DFT results

Formula	System	Functional	Remark	Principal ⁵¹V hyperfine value (smallest in size) [MHz]	Principal ⁵¹V hyperfine value (middle in size) [MHz]	Principal ⁵¹V hyperfine value (largest in size) [MHz]	Core-polarization part of the isotropic ⁵¹V hyperfine coupling [MHz]
alpha-quartz SiO2	vanadium-for-Si substitution, charge -1, spin 1, about C2 symmetry, nucleus: V with 4 O at 1.86 Å, part of the defect and with the most spin	HSE06	transition-metal guests' couplings missed their lab check; the orbital term is left out, and may be large	-124	-126	-128	-228